First-principles data

With HSE06 on r²SCAN+rVV10 geometries, we obtain for yttrium-doped GaN, hexagonal BN-like polymorph with planarity enforced, 16.7% cation-site doping (clamped to the wurtzite phase's (0001) plane at +3% biaxial strain, one quasi-random Ga40Y8N48 cell) (remark: not checked against measurements) an energy relative to the wurtzite film of 328.6 meV per formula unit.
Calculations on gaseous TaI (name: tantalum monoiodide) with ωB97M-V//ωB97X-D3(BJ) yield a Ta 6s share of the extra electron's orbital in the relaxed anion of 79 %, a Ta 5d share of the extra electron's orbital in the relaxed anion of 8 %, a I 5p share of the extra electron's orbital in the relaxed anion of 5 %, a share of the extra electron's orbital in the relaxed anion that lies outside the free atoms' occupied shells of 7 % and a root-mean-square radius of the extra electron's orbital in the relaxed anion of 2.3 Å.
Calculations on the gas-phase dissociation SeH(CF3)⁻ → SeH + CF3⁻ with ωB97M-V//ωB97X-D3(BJ) (remark: not checked against measurements) yield a dissociation energy at 0 K of 1.08 eV.
With HSE06, we obtain for ZrO<sub>2</sub>:(Ga,Nb) in the polar Pca2₁ phase, on 3.12% and 3.12% of cation sites respectively (stress-free, one quasi-random Zr30GaNbO64 cell, single domain, axis 1 the long one and 3 along the polarization as counted from fluorite) (remark: not checked against measurements) an elastic constant C44 of 84 GPa, an elastic constant C55 of 74 GPa and an elastic constant C66 of 113 GPa.